Simulation summary

[harmonic transition-state theory on rev-vdW-DF2] reaction RhCp(CO)* → Rh(Cp)* + CO* on Rh(111) (remark: this method missed its lab check on barriers; an adsorbate's ring lies on the surface, and has nearly left its metal): log10 of the forward rate constant in s⁻¹ (200 °C) = 10.4, log10 of the forward rate constant in s⁻¹ (300 °C) = 11.0, log10 of the forward rate constant in s⁻¹ (400 °C) = 11.4